Calculated properties

* Nb3TiSi2Sn2 (P-3m1, #164), P-3m1 order with 20% unlike pairs: SCAN (remark: doubtful: it includes the strain energy of another functional's geometry) ΔE vs. P3m1 order 1.437 meV atom⁻¹
* Ni3Mo2Al (P4/mmm, #123): HSE06 hybrid DFT density of states within about 0.2 eV of the Fermi energy 0.650 states/eV per atom, G_VRH 95.32 GPa, VRH Young's modulus 251.4 GPa, elastic stiffness coefficient c11 359.5 GPa, elastic stiffness coefficient c12 160.3 GPa, elastic stiffness coefficient c13 189.3 GPa
* FeRh2Al (P4/mmm, #123): PET-OMat-S (machine-learned potential) B_0 185 GPa
* B2NSb (P3m1, #156): DFT-LDA (remark: doubtful: it includes the strain energy of another functional's geometry) ΔH_f 0.71 eV per atom
* PbCdSTe (R3m): HSE06 hybrid DFT length of lattice vector a 4.252 angstrom, unit-cell edge length c 41.52 angstrom, mass density 7.343 g/cm³, avg. NN distance r_NN 2.948 angstrom, distance from cadmium to the closest atom in its first coordination shell 2.810 angstrom, longest Cd bond length in the first coordination shell 3.044 angstrom
* CaRh3Ge2 (P6/mmm, #191): HISS atomic volume 16.8 Å3/atom
* AgTlTe2 (I-42d, #122), on the lattice of AgInTe2: DFT (PBEsol) B_0 48 GPa
* Pb2SnTi3O9 (Cmmm, #65): r2SCAN meta-GGA energy at which optical absorption first reaches 10 per micrometre 3.027 eV, reflectance (589 nm) 25.78 %, refractive index at a wavelength of 589 nm 3.063, 589 nm extinction coefficient 0.018, refractive index at a wavelength of 193 nm 2.138, 193 nm extinction coefficient 2.022
* Li2SiSO6 (R3, #146): DFT (PBEsol) atomic volume 8.4 Å3/atom
* ZrSe3 (P21/m), +1% biaxial strain in the (001) plane: r2SCAN-L median ħω of optical transitions 4.048 eV
* Mn3FeNi2 (P4/mmm, #123): MACE-MPA-0 (machine-learned potential) atomic volume 12.3 Å3/atom
* Ca8Zn6CdSn (Cmmm, #65): optPBE-vdW density of states within about 0.4 eV of the Fermi energy 0.602 states/eV per atom
* BiSbSe4 (C2/m): DFT-LDA density of states within about 0.2 eV of the Fermi energy 0.435 states/eV per atom
* wurtzite ZnS (P63mc): DFT (PBEsol) ΔH_f -0.83 eV per atom [experiment: ZnS (sphalerite, F-43m): formation enthalpy -205.98 kJ/mol (298.15 K)]
* SnVMoS6 (P3m1, #156), at 3 GPa: WC calculated VBM–CBM gap 0.00 eV
* V2Ni (I4/mmm): rMS-RPBEl atomic volume 12.5 Å3/atom